First-principles data

## CrPC (#166), at 1 GPa
rev-vdW-DF2 results
change in volume: -1.236 %

## MgCdTe2 (#156), at 2 GPa
PBEsol results
change in volume: -4.548 %